DFT (PBEsol) predicts that the strontium silver sulfide SrAg$_2$S$_2$ in I4/mmm, #139 has a C$_{33}$ of 115.3 GPa, a C$_{44}$ of 7.55 GPa, a Voigt-Reuss-Hill Poisson ratio ν$_{VRH}$ of 0.373, a longitudinal acoustic velocity (polycrystalline average) of 3.989 km/s, a polycrystalline shear wave velocity of 1.793 km/s and a Θ$_D$ (elastic) of 220.1 K.
DFT (PBEsol) predicts that Ni$_5$SiAs in P4/mmm, #123 has a C$_{33}$ of 254.7 GPa, a C$_{44}$ of 109.1 GPa, a Voigt-Reuss-Hill Poisson ratio ν$_{VRH}$ of 0.336, a longitudinal acoustic velocity (polycrystalline average) of 6.125 km/s, a polycrystalline shear wave velocity of 3.047 km/s and a Θ$_D$ (elastic) of 451.3 K.